With HSE06 on r2SCAN geometries, we obtain for an O atom (bonded to 1 In, 2 Ga and 1 Zn at 1.89 to 2.21 Å) in amorphous InGaZnO4 of low density (5.53 g/cm³) (defect-free, quenched sample 1) (remark: such values missed their lab check; a learned potential made the glass) an oxygen-17 quadrupolar coupling C_Q of 2.29 MHz. With HSE06 on r2SCAN geometries, we obtain for an O atom (bonded to 1 In and 3 Zn at 1.90 to 2.09 Å) in amorphous In-Zn-O with In:Zn = 1:1 (defect-free, melt-quenched sample 2) (remark: such values missed their lab check; a learned potential made the glass) an oxygen-17 quadrupolar coupling C_Q of -2.32 MHz. With HSE06 on r2SCAN geometries, we obtain for an O atom (bonded to 2 Ga and 1 Zn; 2.80 Å from the defect) at interstitial H (charge -1; as a hydroxyl; nearest metals Ga at 2.4 Å, Zn at 2.5 Å, Zn at 2.5 Å, Ga at 2.8 Å and In at 3.0 Å) in amorphous In-Ga-Zn oxide (In:Ga:Zn = 1:4:1) (remark: such values missed their lab check; a learned potential made the glass; it may ionize in a larger cell; metals trap two of the electrons, and in HSE06 such forms are almost never as stable as charge +1) an oxygen-17 quadrupolar coupling C_Q of 6.01 MHz. Calculations on an O atom (neighbours Ga at 1.85 Å (which has 4 O), Ga at 1.92 Å (4 O), Ga at 2.01 Å (5 O), Zn at 2.22 Å (4 O); 2.58 Å from the defect) at an O vacancy (charge +2; the missing O was bonded to 1 Ga and 3 Zn; nearest metals Ga at 2.1 Å, Zn at 2.2 Å, Zn at 2.2 Å, Zn at 2.2 Å and Ga at 3.0 Å) in amorphous Ga-Zn-O with Ga:Zn = 1:1 with HSE06 on r2SCAN geometries (remark: such values missed their lab check; a learned potential made the glass; includes a lasting rearrangement of the glass; the sign means little, as η is near 1) yield an oxygen-17 quadrupolar coupling C_Q of -3.23 MHz and a quadrupole asymmetry parameter η of 0.83.